Q: What does r2SCAN shifted to the HSE06 gap give for Ta$_{2}$Rh$_{2}$InSb [I$\bar{4}$2d]?
A: The calculated optical absorption onset relative to E$_{g}$ is 0.27 eV, the optical absorption edge at 10 μm⁻¹ (direct transitions only) is 2.11 eV, the direct optical absorption coefficient α at λ = 589 nm is 9.7 per μm and the limiting efficiency of a 0.5-micrometre-thick solar cell based on the direct absorption spectrum is 26.3 %.